compound	space group	functional	result
AuKTe	Pmma, orthorhombic	rev-vdW-DF2	crystal density 5.65 g cm⁻³
BiMnRuO6	P-31c	DFT (r2SCAN)	crystal density 6.99 g cm⁻³; energy relative to competing phases -31 meV/atom; atomization energy per atom 4.70 eV atom⁻¹
Tl₂CsCl₃	Cmcm, orthorhombic	DFT-PBE	crystal density 4.86 g cm⁻³; energy relative to competing phases 23 meV/atom; atomization energy per atom 2.85 eV atom⁻¹
Sn8Si17O32S18	R-3m	r2SCAN+rVV10	crystal density 3.14 g cm⁻³; energy relative to competing phases 50 meV/atom; atomization energy per atom 5.52 eV atom⁻¹